Computed values

Formula & Space group & Functional & Remark & Enthalpy of mixing ΔH$_{mix}$ from the C2/c end members HAlTeO$_{5}$ and HAlSeO$_{5}$ [meV per atom] \\
\hline
H$_{2}$Al$_{2}$TeSeO$_{10}$ & C2, #5 & r2SCAN & doubtful: the cell and its end members may not have kept one structure & 6.156 \\